Relaxed structures from a DFT study of an adlayer of acac on Al-terminated Ni2Al3(10-11)

They can include metastable forms and reference structures, such as a clean host or a free molecule. Learned potentials proposed many of the starting structures, and made any amorphous part.

A slab (Al60C5H7Ni30O2), relaxed in rev-vdW-DF2 with the first 50 atoms held:
104
Lattice="11.7163 0 0 -5.5533 10.3166 0 0 0 30" pbc="T T F"
Al 5.361 1.13 6
Al 1.908 3.193 6
Al -1.546 5.256 6
Al 6.716 7.32 6
Al 3.262 9.383 6
Al 2.685 0.572 6.107
Al 8.154 1.882 6.054
Al -0.769 2.635 6.107
Al 4.7 3.946 6.054
Al 7.493 4.698 6.107
Al 1.246 6.009 6.054
Al 4.039 6.762 6.107
Al -2.208 8.072 6.054
Al 0.585 8.825 6.107
Al 6.055 10.136 6.054
Ni 9.837 0.777 7.418
Ni 6.383 2.841 7.418
Ni 2.929 4.904 7.418
Ni -0.524 6.967 7.418
Ni -3.978 9.031 7.418
Ni 7.162 0.221 7.528
Ni 3.708 2.284 7.528
Ni 0.254 4.348 7.528
Ni -3.2 6.411 7.528
Ni 5.063 8.474 7.528
Al 2.598 0.427 8.839
Al -0.856 2.49 8.839
Al 7.407 4.553 8.839
Al 3.953 6.617 8.839
Al 0.499 8.68 8.839
Al 5.391 1.179 8.892
Al 8.184 1.932 8.946
Al 1.937 3.243 8.892
Al 4.73 3.995 8.946
Al -1.517 5.306 8.892
Al 1.276 6.059 8.946
Al 6.746 7.369 8.892
Al -2.178 8.122 8.946
Al 3.292 9.433 8.892
Al 6.085 10.185 8.946
Ni 7.074 0.074 10.257
Ni 3.62 2.138 10.257
Ni 0.166 4.201 10.257
Ni -3.287 6.264 10.257
Ni 4.975 8.328 10.257
Ni 0.945 1.582 10.366
Ni 9.207 3.645 10.366
Ni 5.753 5.708 10.366
Ni 2.299 7.771 10.366
Ni -1.155 9.835 10.366
Al 8.105 1.785 11.648
Al 4.637 3.862 11.624
Al 1.217 5.929 11.642
Al -2.269 7.982 11.647
Al 2.597 0.44 11.695
Al 5.413 1.218 11.747
Al -0.848 2.502 11.703
Al 7.42 4.583 11.71
Al -1.485 5.347 11.75
Al 6.771 7.428 11.736
Al 0.521 8.699 11.71
Al 5.992 10.049 11.696
Al 1.959 3.284 11.771
Al 3.999 6.676 11.778
Al 3.322 9.478 11.78
Ni 9.102 3.494 13.134
Ni -1.257 9.67 13.125
Ni 0.849 1.44 13.196
Ni 6.43 2.888 13.223
Ni 5.631 5.475 13.176
Ni -0.508 7.04 13.245
Ni 2.236 7.594 13.23
Ni 9.89 0.859 13.287
Ni 2.976 4.988 13.266
Ni -3.943 9.134 13.275
Al 2.775 0.659 14.444
Al 5.462 1.04 14.439
Al 4.535 3.615 14.388
Al -1.673 5.302 14.448
Al 1.045 5.737 14.413
Al 6.851 7.2 14.369
Al 8.072 1.758 14.464
Al -0.751 2.753 14.459
Al 1.889 3.193 14.484
Al 7.461 4.646 14.502
Al -2.313 7.948 14.473
Al 0.541 8.8 14.462
Al 3.074 9.489 14.512
Al 5.991 10.073 14.593
Al 3.997 6.654 14.721
O 5.462 7.562 15.497
C 5.353 8.879 16.171
O 3.12 6.788 16.381
C 3.89 9.053 16.543
C 3.046 7.978 16.914
H -4.424 8.682 17.139
H 3.705 9.979 17.101
H 0.975 7.768 17.434
C 6.235 8.836 17.411
C 1.904 8.179 17.863
H 6.164 9.79 17.957
H 5.926 8.019 18.088
H 1.758 9.234 18.123
H 2.11 7.609 18.784

A slab (Al60C5H7Ni30O2), relaxed in rev-vdW-DF2 with the first 50 atoms held:
104
Lattice="11.7163 0 0 -5.5533 10.3166 0 0 0 30" pbc="T T F"
Al 5.361 1.13 6
Al 1.908 3.193 6
Al -1.546 5.256 6
Al 6.716 7.32 6
Al 3.262 9.383 6
Al 2.685 0.572 6.107
Al 8.154 1.882 6.054
Al -0.769 2.635 6.107
Al 4.7 3.946 6.054
Al 7.493 4.698 6.107
Al 1.246 6.009 6.054
Al 4.039 6.762 6.107
Al -2.208 8.072 6.054
Al 0.585 8.825 6.107
Al 6.055 10.136 6.054
Ni 9.837 0.777 7.418
Ni 6.383 2.841 7.418
Ni 2.929 4.904 7.418
Ni -0.524 6.967 7.418
Ni -3.978 9.031 7.418
Ni 7.162 0.221 7.528
Ni 3.708 2.284 7.528
Ni 0.254 4.348 7.528
Ni -3.2 6.411 7.528
Ni 5.063 8.474 7.528
Al 2.598 0.427 8.839
Al -0.856 2.49 8.839
Al 7.407 4.553 8.839
Al 3.953 6.617 8.839
Al 0.499 8.68 8.839
Al 5.391 1.179 8.892
Al 8.184 1.932 8.946
Al 1.937 3.243 8.892
Al 4.73 3.995 8.946
Al -1.517 5.306 8.892
Al 1.276 6.059 8.946
Al 6.746 7.369 8.892
Al -2.178 8.122 8.946
Al 3.292 9.433 8.892
Al 6.085 10.185 8.946
Ni 7.074 0.074 10.257
Ni 3.62 2.138 10.257
Ni 0.166 4.201 10.257
Ni -3.287 6.264 10.257
Ni 4.975 8.328 10.257
Ni 0.945 1.582 10.366
Ni 9.207 3.645 10.366
Ni 5.753 5.708 10.366
Ni 2.299 7.771 10.366
Ni -1.155 9.835 10.366
Al 1.195 5.918 11.639
Al 6.016 10.051 11.63
Al 2.606 0.462 11.722
Al 8.095 1.8 11.655
Al -0.845 2.521 11.71
Al 4.653 3.857 11.66
Al 3.981 6.63 11.692
Al -2.274 7.964 11.681
Al 0.494 8.662 11.65
Al 5.414 1.223 11.772
Al 1.977 3.284 11.766
Al 7.42 4.577 11.752
Al -1.482 5.346 11.759
Al 6.756 7.408 11.757
Al 3.317 9.483 11.758
Ni 2.239 7.598 13.12
Ni -1.258 9.692 13.118
Ni 0.824 1.425 13.2
Ni 9.098 3.473 13.19
Ni 2.979 5.023 13.231
Ni 5.661 5.504 13.232
Ni -3.903 9.041 13.248
Ni 9.909 0.858 13.252
Ni -0.504 7.066 13.288
Ni 6.379 2.88 13.354
Al 0.688 8.863 14.318
Al 8.046 1.63 14.444
Al 1.118 5.838 14.425
Al 6.873 7.214 14.45
Al 5.906 9.791 14.369
Al 2.575 0.48 14.495
Al 5.442 0.993 14.526
Al -0.773 2.693 14.497
Al 1.798 3.291 14.461
Al 4.508 3.721 14.482
Al -1.628 5.314 14.451
Al 4.121 6.855 14.451
Al 3.269 9.373 14.462
Al 7.498 4.643 14.57
Al -2.182 8.078 14.71
O 3.25 2.901 15.624
C 3.122 1.502 16.166
O -1.95 9.053 16.306
C 4.452 0.94 16.579
C -1.032 9.864 16.79
H 1.177 1.993 17.025
H 5.106 1.547 17.227
H 0.383 8.29 17.2
C 2.153 1.582 17.335
C 0.04 9.243 17.634
H 1.981 0.574 17.744
H 0.895 9.916 17.775
H 2.557 2.225 18.139
H -0.391 9.004 18.622

A slab (Al60C5H7Ni30O2), relaxed in rev-vdW-DF2 with the first 50 atoms held:
104
Lattice="11.7163 0 0 -5.5533 10.3166 0 0 0 30" pbc="T T F"
Al 5.361 1.13 6
Al 1.908 3.193 6
Al -1.546 5.256 6
Al 6.716 7.32 6
Al 3.262 9.383 6
Al 2.685 0.572 6.107
Al 8.154 1.882 6.054
Al -0.769 2.635 6.107
Al 4.7 3.946 6.054
Al 7.493 4.698 6.107
Al 1.246 6.009 6.054
Al 4.039 6.762 6.107
Al -2.208 8.072 6.054
Al 0.585 8.825 6.107
Al 6.055 10.136 6.054
Ni 9.837 0.777 7.418
Ni 6.383 2.841 7.418
Ni 2.929 4.904 7.418
Ni -0.524 6.967 7.418
Ni -3.978 9.031 7.418
Ni 7.162 0.221 7.528
Ni 3.708 2.284 7.528
Ni 0.254 4.348 7.528
Ni -3.2 6.411 7.528
Ni 5.063 8.474 7.528
Al 2.598 0.427 8.839
Al -0.856 2.49 8.839
Al 7.407 4.553 8.839
Al 3.953 6.617 8.839
Al 0.499 8.68 8.839
Al 5.391 1.179 8.892
Al 8.184 1.932 8.946
Al 1.937 3.243 8.892
Al 4.73 3.995 8.946
Al -1.517 5.306 8.892
Al 1.276 6.059 8.946
Al 6.746 7.369 8.892
Al -2.178 8.122 8.946
Al 3.292 9.433 8.892
Al 6.085 10.185 8.946
Ni 7.074 0.074 10.257
Ni 3.62 2.138 10.257
Ni 0.166 4.201 10.257
Ni -3.287 6.264 10.257
Ni 4.975 8.328 10.257
Ni 0.945 1.582 10.366
Ni 9.207 3.645 10.366
Ni 5.753 5.708 10.366
Ni 2.299 7.771 10.366
Ni -1.155 9.835 10.366
Al 8.108 1.798 11.639
Al 1.204 5.918 11.647
Al -2.256 7.997 11.633
Al 2.608 0.431 11.692
Al -0.859 2.497 11.689
Al 4.643 3.854 11.656
Al 7.42 4.57 11.69
Al 3.959 6.648 11.739
Al 6.779 7.402 11.74
Al 0.514 8.701 11.713
Al 5.976 10.03 11.68
Al 5.423 1.229 11.77
Al 1.964 3.271 11.796
Al -1.487 5.349 11.768
Al 3.302 9.483 11.758
Ni 0.862 1.397 13.131
Ni 6.459 2.936 13.24
Ni 9.097 3.478 13.177
Ni 5.647 5.56 13.152
Ni 2.188 7.594 13.189
Ni -4.019 9.088 13.239
Ni -1.243 9.674 13.225
Ni 9.893 0.851 13.298
Ni 2.97 4.934 13.306
Ni -0.475 7.066 13.284
Al 2.635 0.409 14.441
Al 7.98 1.607 14.415
Al -0.746 2.703 14.419
Al 7.541 4.829 14.433
Al 1.101 5.755 14.432
Al 6.543 7.39 14.429
Al -2.458 7.743 14.353
Al 3.353 9.316 14.443
Al 5.331 1.181 14.507
Al 1.833 3.14 14.546
Al 4.669 3.836 14.471
Al -1.544 5.236 14.471
Al 0.661 8.931 14.481
Al 3.989 6.726 14.552
Al 5.986 10.12 14.684
O 4.334 2.426 15.634
C 2.901 2.354 16.168
O 0.352 0.407 16.375
C 2.718 0.897 16.561
C 1.557 0.155 16.838
H 3.606 0.498 17.074
H 3.103 4.283 17.164
H -4.459 8.414 17.245
C 2.869 3.233 17.411
C -3.888 9.242 17.694
H 1.86 3.207 17.849
H -2.851 8.932 17.873
H 3.595 2.879 18.166
H -4.36 9.467 18.666

A slab (Al60C10H14Ni30O4), relaxed in rev-vdW-DF2 with the first 50 atoms held:
118
Lattice="11.7163 0 0 -5.5533 10.3166 0 0 0 30" pbc="T T F"
Al 5.361 1.13 6
Al 1.908 3.193 6
Al -1.546 5.256 6
Al 6.716 7.32 6
Al 3.262 9.383 6
Al 2.685 0.572 6.107
Al 8.154 1.882 6.054
Al -0.769 2.635 6.107
Al 4.7 3.946 6.054
Al 7.493 4.698 6.107
Al 1.246 6.009 6.054
Al 4.039 6.762 6.107
Al -2.208 8.072 6.054
Al 0.585 8.825 6.107
Al 6.055 10.136 6.054
Ni 9.837 0.777 7.418
Ni 6.383 2.841 7.418
Ni 2.929 4.904 7.418
Ni -0.524 6.967 7.418
Ni -3.978 9.031 7.418
Ni 7.162 0.221 7.528
Ni 3.708 2.284 7.528
Ni 0.254 4.348 7.528
Ni -3.2 6.411 7.528
Ni 5.063 8.474 7.528
Al 2.598 0.427 8.839
Al -0.856 2.49 8.839
Al 7.407 4.553 8.839
Al 3.953 6.617 8.839
Al 0.499 8.68 8.839
Al 5.391 1.179 8.892
Al 8.184 1.932 8.946
Al 1.937 3.243 8.892
Al 4.73 3.995 8.946
Al -1.517 5.306 8.892
Al 1.276 6.059 8.946
Al 6.746 7.369 8.892
Al -2.178 8.122 8.946
Al 3.292 9.433 8.892
Al 6.085 10.185 8.946
Ni 7.074 0.074 10.257
Ni 3.62 2.138 10.257
Ni 0.166 4.201 10.257
Ni -3.287 6.264 10.257
Ni 4.975 8.328 10.257
Ni 0.945 1.582 10.366
Ni 9.207 3.645 10.366
Ni 5.753 5.708 10.366
Ni 2.299 7.771 10.366
Ni -1.155 9.835 10.366
Al 4.637 3.855 11.623
Al 7.397 4.545 11.65
Al 2.609 0.445 11.692
Al 5.412 1.225 11.742
Al 8.101 1.761 11.676
Al -0.842 2.501 11.705
Al 1.206 5.926 11.666
Al 3.981 6.686 11.747
Al 6.778 7.435 11.723
Al -2.259 7.971 11.664
Al 0.516 8.692 11.733
Al 5.982 10.061 11.687
Al 1.956 3.301 11.763
Al -1.482 5.34 11.767
Al 3.324 9.467 11.782
Ni 9.117 3.501 13.097
Ni 5.623 5.534 13.091
Ni -1.245 9.673 13.119
Ni 0.885 1.451 13.194
Ni 6.466 2.864 13.244
Ni 3.011 5.006 13.225
Ni 2.225 7.612 13.236
Ni 9.827 0.847 13.27
Ni -0.515 6.978 13.327
Ni -3.942 9.151 13.252
Al 7.404 4.707 14.339
Al 6.86 7.233 14.348
Al 5.551 1.021 14.421
Al -0.808 2.563 14.447
Al 4.616 3.7 14.393
Al 2.785 0.622 14.475
Al 2.027 3.183 14.464
Al -1.815 5.338 14.511
Al 1.134 5.787 14.494
Al -2.315 7.998 14.503
Al 0.494 8.754 14.517
Al 2.983 9.572 14.516
Al 5.965 10.064 14.542
Al 8.191 1.963 14.718
Al 3.999 6.664 14.697
O 5.464 7.557 15.486
O 0.973 4.277 15.607
C -0.211 3.515 16.14
C 5.35 8.887 16.139
O 8.796 2.665 16.364
O 3.11 6.807 16.358
C 3.895 9.067 16.534
C -1.324 4.434 16.554
C 9.129 3.861 16.805
C 3.044 8 16.894
H 1.118 2.017 17.012
H -4.416 8.717 17.091
H 3.723 9.991 17.099
H -1.077 5.306 17.182
C 0.303 2.698 17.315
H 7.097 4.407 17.288
H 0.961 7.84 17.391
C 6.243 8.862 17.373
H -0.515 2.086 17.726
C 8.118 4.553 17.675
H 8.326 5.627 17.772
C 1.9 8.206 17.842
H 6.168 9.817 17.915
H 0.687 3.357 18.116
H 5.945 8.046 18.058
H 1.781 9.257 18.132
H 8.15 4.094 18.68
H 2.082 7.599 18.745

A slab (Al60C10H14Ni30O4), relaxed in rev-vdW-DF2 with the first 50 atoms held:
118
Lattice="11.7163 0 0 -5.5533 10.3166 0 0 0 30" pbc="T T F"
Al 5.361 1.13 6
Al 1.908 3.193 6
Al -1.546 5.256 6
Al 6.716 7.32 6
Al 3.262 9.383 6
Al 2.685 0.572 6.107
Al 8.154 1.882 6.054
Al -0.769 2.635 6.107
Al 4.7 3.946 6.054
Al 7.493 4.698 6.107
Al 1.246 6.009 6.054
Al 4.039 6.762 6.107
Al -2.208 8.072 6.054
Al 0.585 8.825 6.107
Al 6.055 10.136 6.054
Ni 9.837 0.777 7.418
Ni 6.383 2.841 7.418
Ni 2.929 4.904 7.418
Ni -0.524 6.967 7.418
Ni -3.978 9.031 7.418
Ni 7.162 0.221 7.528
Ni 3.708 2.284 7.528
Ni 0.254 4.348 7.528
Ni -3.2 6.411 7.528
Ni 5.063 8.474 7.528
Al 2.598 0.427 8.839
Al -0.856 2.49 8.839
Al 7.407 4.553 8.839
Al 3.953 6.617 8.839
Al 0.499 8.68 8.839
Al 5.391 1.179 8.892
Al 8.184 1.932 8.946
Al 1.937 3.243 8.892
Al 4.73 3.995 8.946
Al -1.517 5.306 8.892
Al 1.276 6.059 8.946
Al 6.746 7.369 8.892
Al -2.178 8.122 8.946
Al 3.292 9.433 8.892
Al 6.085 10.185 8.946
Ni 7.074 0.074 10.257
Ni 3.62 2.138 10.257
Ni 0.166 4.201 10.257
Ni -3.287 6.264 10.257
Ni 4.975 8.328 10.257
Ni 0.945 1.582 10.366
Ni 9.207 3.645 10.366
Ni 5.753 5.708 10.366
Ni 2.299 7.771 10.366
Ni -1.155 9.835 10.366
Al 8.13 1.794 11.636
Al 4.653 3.865 11.627
Al -2.249 7.979 11.638
Al 2.607 0.485 11.711
Al 5.432 1.224 11.729
Al 1.962 3.304 11.722
Al 7.442 4.599 11.727
Al 1.184 5.911 11.694
Al 3.979 6.664 11.727
Al 6.774 7.436 11.735
Al 0.508 8.676 11.691
Al 5.993 10.043 11.695
Al -0.831 2.523 11.777
Al -1.487 5.34 11.78
Al 3.313 9.469 11.766
Ni 5.672 5.551 13.138
Ni -1.237 9.719 13.071
Ni 6.411 2.907 13.189
Ni 9.105 3.487 13.208
Ni 2.985 4.985 13.19
Ni 2.196 7.58 13.224
Ni -3.904 9.145 13.189
Ni 9.893 0.765 13.293
Ni 0.802 1.393 13.251
Ni -0.476 7.012 13.265
Al 5.317 1.138 14.42
Al 7.991 1.661 14.385
Al 2.016 3.114 14.361
Al 4.594 3.772 14.418
Al 6.974 7.178 14.372
Al -2.255 8.036 14.425
Al 0.535 8.874 14.435
Al 2.7 0.539 14.513
Al -1.816 5.413 14.504
Al 4.014 6.635 14.523
Al 3.115 9.41 14.501
Al -0.902 2.525 14.639
Al 7.396 4.585 14.551
Al 1.165 5.934 14.713
Al 6.039 9.953 14.736
O 1.046 4.212 15.444
O 5.983 8.222 15.519
C 4.754 7.67 16.14
C -0.141 3.695 16.173
O 11.003 0.322 16.396
O 0.67 6.623 16.407
C -0.991 4.901 16.541
C 3.881 8.837 16.55
C -0.434 6.144 16.92
C 4.366 10.108 16.908
H -1.894 4.627 17.1
H 5.826 6.015 17.064
H 2.971 8.523 17.076
H 8.876 1.639 17.217
H 1.024 2.158 17.195
H -1.396 8.025 17.238
C 0.392 3.028 17.435
C 5.171 6.854 17.356
C 9.102 0.706 17.77
C -1.183 7.094 17.8
H 4.282 6.431 17.851
H 0.987 3.754 18.019
H 8.162 0.243 18.093
H -0.437 2.67 18.06
H 5.714 7.485 18.084
H -2.124 6.673 18.175
H -0.544 7.384 18.649
H 9.691 0.995 18.655

A slab (Al60C10H14Ni30O4), relaxed in rev-vdW-DF2 with the first 50 atoms held:
118
Lattice="11.7163 0 0 -5.5533 10.3166 0 0 0 30" pbc="T T F"
Al 5.361 1.13 6
Al 1.908 3.193 6
Al -1.546 5.256 6
Al 6.716 7.32 6
Al 3.262 9.383 6
Al 2.685 0.572 6.107
Al 8.154 1.882 6.054
Al -0.769 2.635 6.107
Al 4.7 3.946 6.054
Al 7.493 4.698 6.107
Al 1.246 6.009 6.054
Al 4.039 6.762 6.107
Al -2.208 8.072 6.054
Al 0.585 8.825 6.107
Al 6.055 10.136 6.054
Ni 9.837 0.777 7.418
Ni 6.383 2.841 7.418
Ni 2.929 4.904 7.418
Ni -0.524 6.967 7.418
Ni -3.978 9.031 7.418
Ni 7.162 0.221 7.528
Ni 3.708 2.284 7.528
Ni 0.254 4.348 7.528
Ni -3.2 6.411 7.528
Ni 5.063 8.474 7.528
Al 2.598 0.427 8.839
Al -0.856 2.49 8.839
Al 7.407 4.553 8.839
Al 3.953 6.617 8.839
Al 0.499 8.68 8.839
Al 5.391 1.179 8.892
Al 8.184 1.932 8.946
Al 1.937 3.243 8.892
Al 4.73 3.995 8.946
Al -1.517 5.306 8.892
Al 1.276 6.059 8.946
Al 6.746 7.369 8.892
Al -2.178 8.122 8.946
Al 3.292 9.433 8.892
Al 6.085 10.185 8.946
Ni 7.074 0.074 10.257
Ni 3.62 2.138 10.257
Ni 0.166 4.201 10.257
Ni -3.287 6.264 10.257
Ni 4.975 8.328 10.257
Ni 0.945 1.582 10.366
Ni 9.207 3.645 10.366
Ni 5.753 5.708 10.366
Ni 2.299 7.771 10.366
Ni -1.155 9.835 10.366
Al 8.114 1.784 11.635
Al 4.639 3.862 11.626
Al -2.254 7.972 11.64
Al 2.606 0.468 11.699
Al 5.422 1.215 11.727
Al -0.842 2.525 11.736
Al 1.967 3.315 11.736
Al 7.432 4.586 11.71
Al 1.203 5.916 11.72
Al 6.771 7.43 11.73
Al 0.513 8.666 11.701
Al 5.988 10.053 11.679
Al -1.478 5.342 11.768
Al 3.991 6.68 11.76
Al 3.307 9.461 11.797
Ni 5.668 5.508 13.105
Ni -1.246 9.701 13.076
Ni 0.839 1.462 13.194
Ni 6.4 2.88 13.178
Ni 9.091 3.484 13.162
Ni 3.005 5.033 13.242
Ni -3.922 9.129 13.207
Ni 9.863 0.808 13.273
Ni -0.475 7.002 13.274
Ni 2.238 7.577 13.29
Al 6.982 7.14 14.342
Al 5.327 1.121 14.419
Al 7.997 1.69 14.42
Al 2.028 3.159 14.386
Al 4.603 3.768 14.419
Al -2.257 8.034 14.439
Al 0.539 8.866 14.44
Al 2.704 0.565 14.489
Al -0.896 2.575 14.533
Al 7.383 4.559 14.526
Al -1.853 5.404 14.478
Al 6.036 10.047 14.54
Al 3.121 9.437 14.568
Al 4.096 6.654 14.7
Al 1.153 5.932 14.778
O 1.035 4.195 15.521
O 5.585 7.555 15.451
C -0.195 3.643 16.144
C 5.473 8.866 16.128
O 0.492 6.608 16.416
C -1.079 4.81 16.531
O 3.349 6.736 16.45
C 3.996 9.024 16.511
C -0.596 6.079 16.905
C 3.301 7.888 17.035
H 0.901 2.018 17.094
H -1.99 4.497 17.055
H -4.289 8.7 17.068
H 3.84 9.935 17.107
H -1.584 7.949 17.248
C 0.234 2.851 17.374
C 6.369 8.823 17.358
C -1.411 6.99 17.773
H -0.649 2.425 17.876
H 6.285 9.765 17.922
H 6.092 7.985 18.025
H 1.615 8.746 18.032
H 0.769 3.498 18.093
H -2.375 6.549 18.057
C 2.419 8.02 18.239
H 1.968 7.055 18.494
H -0.838 7.231 18.683
H 3.002 8.41 19.088

A slab (Al60C10H14Ni30O4), relaxed in rev-vdW-DF2 with the first 50 atoms held:
118
Lattice="11.7163 0 0 -5.5533 10.3166 0 0 0 30" pbc="T T F"
Al 5.361 1.13 6
Al 1.908 3.193 6
Al -1.546 5.256 6
Al 6.716 7.32 6
Al 3.262 9.383 6
Al 2.685 0.572 6.107
Al 8.154 1.882 6.054
Al -0.769 2.635 6.107
Al 4.7 3.946 6.054
Al 7.493 4.698 6.107
Al 1.246 6.009 6.054
Al 4.039 6.762 6.107
Al -2.208 8.072 6.054
Al 0.585 8.825 6.107
Al 6.055 10.136 6.054
Ni 9.837 0.777 7.418
Ni 6.383 2.841 7.418
Ni 2.929 4.904 7.418
Ni -0.524 6.967 7.418
Ni -3.978 9.031 7.418
Ni 7.162 0.221 7.528
Ni 3.708 2.284 7.528
Ni 0.254 4.348 7.528
Ni -3.2 6.411 7.528
Ni 5.063 8.474 7.528
Al 2.598 0.427 8.839
Al -0.856 2.49 8.839
Al 7.407 4.553 8.839
Al 3.953 6.617 8.839
Al 0.499 8.68 8.839
Al 5.391 1.179 8.892
Al 8.184 1.932 8.946
Al 1.937 3.243 8.892
Al 4.73 3.995 8.946
Al -1.517 5.306 8.892
Al 1.276 6.059 8.946
Al 6.746 7.369 8.892
Al -2.178 8.122 8.946
Al 3.292 9.433 8.892
Al 6.085 10.185 8.946
Ni 7.074 0.074 10.257
Ni 3.62 2.138 10.257
Ni 0.166 4.201 10.257
Ni -3.287 6.264 10.257
Ni 4.975 8.328 10.257
Ni 0.945 1.582 10.366
Ni 9.207 3.645 10.366
Ni 5.753 5.708 10.366
Ni 2.299 7.771 10.366
Ni -1.155 9.835 10.366
Al 2.609 0.424 11.645
Al -0.863 2.498 11.645
Al 4.672 3.853 11.65
Al 1.179 5.94 11.65
Al 6.001 10.045 11.638
Al 8.087 1.778 11.696
Al 1.976 3.308 11.736
Al 3.976 6.655 11.721
Al -2.267 7.963 11.695
Al 5.409 1.217 11.76
Al 7.414 4.594 11.767
Al -1.492 5.339 11.759
Al 6.784 7.42 11.753
Al 0.532 8.706 11.768
Al 3.318 9.49 11.752
Ni 0.875 1.464 13.047
Ni 9.076 3.493 13.148
Ni -1.225 9.647 13.147
Ni 9.915 0.894 13.221
Ni 2.986 4.997 13.223
Ni 5.652 5.556 13.213
Ni 2.213 7.609 13.214
Ni -3.912 9.153 13.222
Ni 6.443 2.81 13.307
Ni -0.578 7.005 13.306
Al 2.686 0.671 14.334
Al -0.681 2.683 14.332
Al 1.914 3.201 14.43
Al 4.554 3.704 14.407
Al 1.104 5.765 14.407
Al 6.627 7.441 14.425
Al 3.41 9.363 14.423
Al 6.008 10.058 14.435
Al 5.275 1.103 14.5
Al -1.527 5.167 14.499
Al 4.03 6.747 14.539
Al 7.356 4.526 14.641
Al 0.496 8.62 14.647
Al 8.173 1.793 14.737
Al -2.296 8.042 14.732
O 8.007 0.13 15.618
O -3.68 7.11 15.619
O 8.225 3.058 16.203
C 7.907 5.743 16.194
O -1.194 8.683 16.195
C 1.313 9.684 16.195
C 5.717 0.241 16.612
C -2.493 5.149 16.61
C 9.209 3.755 16.767
C -1.054 9.878 16.766
H 10.463 2.038 17.117
H 5.982 6.283 17.069
H 2.705 8.248 17.068
H -3.162 10.154 17.115
H 5.886 1.113 17.265
H -1.807 5.714 17.261
C 6.956 5.866 17.379
C 1.875 8.907 17.379
C 3.36 0.061 17.594
C -1.518 2.997 17.592
H 3.438 1.139 17.785
H -0.608 3.583 17.776
H 6.774 4.875 17.824
H 1.092 8.275 17.826
H 7.382 6.529 18.155
H 2.258 9.597 18.155
H 9.732 2.751 18.564
H -2.187 9.842 18.561

A slab (Al60C15H21Ni30O6), relaxed in rev-vdW-DF2 with the first 50 atoms held:
132
Lattice="11.7163 0 0 -5.5533 10.3166 0 0 0 30" pbc="T T F"
Al 5.361 1.13 6
Al 1.908 3.193 6
Al -1.546 5.256 6
Al 6.716 7.32 6
Al 3.262 9.383 6
Al 2.685 0.572 6.107
Al 8.154 1.882 6.054
Al -0.769 2.635 6.107
Al 4.7 3.946 6.054
Al 7.493 4.698 6.107
Al 1.246 6.009 6.054
Al 4.039 6.762 6.107
Al -2.208 8.072 6.054
Al 0.585 8.825 6.107
Al 6.055 10.136 6.054
Ni 9.837 0.777 7.418
Ni 6.383 2.841 7.418
Ni 2.929 4.904 7.418
Ni -0.524 6.967 7.418
Ni -3.978 9.031 7.418
Ni 7.162 0.221 7.528
Ni 3.708 2.284 7.528
Ni 0.254 4.348 7.528
Ni -3.2 6.411 7.528
Ni 5.063 8.474 7.528
Al 2.598 0.427 8.839
Al -0.856 2.49 8.839
Al 7.407 4.553 8.839
Al 3.953 6.617 8.839
Al 0.499 8.68 8.839
Al 5.391 1.179 8.892
Al 8.184 1.932 8.946
Al 1.937 3.243 8.892
Al 4.73 3.995 8.946
Al -1.517 5.306 8.892
Al 1.276 6.059 8.946
Al 6.746 7.369 8.892
Al -2.178 8.122 8.946
Al 3.292 9.433 8.892
Al 6.085 10.185 8.946
Ni 7.074 0.074 10.257
Ni 3.62 2.138 10.257
Ni 0.166 4.201 10.257
Ni -3.287 6.264 10.257
Ni 4.975 8.328 10.257
Ni 0.945 1.582 10.366
Ni 9.207 3.645 10.366
Ni 5.753 5.708 10.366
Ni 2.299 7.771 10.366
Ni -1.155 9.835 10.366
Al 4.641 3.856 11.597
Al 7.405 4.529 11.637
Al 2.618 0.464 11.722
Al 8.097 1.765 11.675
Al -0.84 2.497 11.702
Al 1.207 5.913 11.675
Al 3.956 6.678 11.733
Al 6.777 7.45 11.681
Al -2.265 7.977 11.676
Al 0.498 8.669 11.713
Al 5.98 10.06 11.672
Al 5.409 1.212 11.805
Al 1.954 3.281 11.804
Al -1.477 5.347 11.777
Al 3.319 9.468 11.783
Ni 5.666 5.596 13.003
Ni 9.14 3.507 13.1
Ni -1.268 9.698 13.128
Ni 0.892 1.429 13.198
Ni 2.208 7.611 13.224
Ni -3.969 9.107 13.166
Ni 9.821 0.86 13.261
Ni 6.48 2.858 13.252
Ni 3.009 4.979 13.254
Ni -0.516 6.984 13.376
Al 4.739 3.893 14.307
Al 7.422 4.729 14.313
Al 6.837 7.251 14.309
Al -0.766 2.543 14.448
Al -1.801 5.343 14.528
Al 1.133 5.739 14.508
Al 0.495 8.806 14.453
Al 2.954 9.609 14.512
Al 5.936 10.044 14.513
Al 2.607 0.322 14.629
Al 5.538 1.095 14.596
Al 2.112 3.084 14.572
Al -2.331 8.016 14.583
Al 8.209 1.993 14.732
Al 3.964 6.687 14.672
O 5.429 7.559 15.453
O 1.003 4.218 15.633
O 2.975 1.765 15.707
O -2.589 9.311 16.02
C 5.31 8.882 16.123
C -0.21 3.482 16.157
C 4.362 1.594 16.316
O 3.082 6.805 16.343
O 8.733 2.724 16.401
H 4.684 3.785 16.532
C 3.853 9.068 16.508
C -1.303 4.432 16.551
C 9.134 3.904 16.823
C 3.004 8.002 16.87
H 1.037 1.952 17.114
C 4.674 2.844 17.123
H -4.501 8.629 17.122
C -1.801 9.569 17.122
H 3.685 9.992 17.076
H -1.025 5.292 17.184
C 4.374 0.439 17.258
H 7.152 4.62 17.293
H 0.912 7.889 17.293
C 0.246 2.674 17.366
C 6.167 8.826 17.38
H 5.673 2.752 17.578
H -1.422 7.515 17.616
C 8.172 4.65 17.705
H -0.615 2.118 17.77
C 1.842 8.208 17.792
H 3.922 3 17.919
H 8.471 5.695 17.851
H 6.128 9.79 17.912
H 5.804 8.034 18.063
C -1.749 8.448 18.109
H 1.741 9.251 18.115
H 4.98 0.571 18.159
H 0.631 3.343 18.159
H -2.746 8.253 18.537
H 8.141 4.149 18.69
H 1.972 7.559 18.675
H -1.055 8.672 18.93
